rVV10 predicts that HfMo2Se5Te (No. 8) has an atomic volume of 23.9 Å^3/atom. HSE06 hybrid DFT gives BAl4Sb5 (No. 8) a K_0 of 62 GPa.